Simulation summary

Cd2P6O17 in P21/c / r²SCAN / mean Bader basin volume (Cd) 14.5 Å³ / mean Bader basin volume (P) 2.9 Å³ / mean Bader basin volume (O) 16.7 Å³
Zr3C2 in P-3m1, trigonal / r²SCAN / mean Bader basin volume (Zr) 16.2 Å³ / mean Bader basin volume (C) 15.0 Å³
AcH2Br in P-3m1, trigonal / r2SCAN+rVV10 / mean Bader basin volume (Ac) 23.6 Å³ / mean Bader basin volume (H) 10.1 Å³ / mean Bader basin volume (Br) 38.3 Å³
Sc3Cu2In in P4/mmm, tetragonal / r²SCAN / mean Bader basin volume (Sc) 12.1 Å³ / mean Bader basin volume (Cu) 23.0 Å³ / mean Bader basin volume (In) 30.1 Å³
C12H10Br4Hg2N4 in P-1, triclinic / r2SCAN+rVV10 / mean Bader basin volume (Hg) 22.7 Å³ / mean Bader basin volume (C) 10.2 Å³ / mean Bader basin volume (N) 13.4 Å³ / mean Bader basin volume (H) 6.0 Å³ / mean Bader basin volume (Br) 36.7 Å³
Bi14O20(SeO4) in P1, triclinic / r²SCAN / mean Bader basin volume (Bi) 20.5 Å³ / mean Bader basin volume (Se) 8.7 Å³ / mean Bader basin volume (O) 15.2 Å³
Pt2RhAl in Fmmm, orthorhombic / r²SCAN / mean Bader basin volume (Pt) 18.5 Å³ / mean Bader basin volume (Rh) 15.8 Å³ / mean Bader basin volume (Al) 4.7 Å³
ScFe4Al8 in I4/mmm / r²SCAN / mean Bader basin volume (Sc) 11.6 Å³ / mean Bader basin volume (Fe) 21.6 Å³ / mean Bader basin volume (Al) 10.8 Å³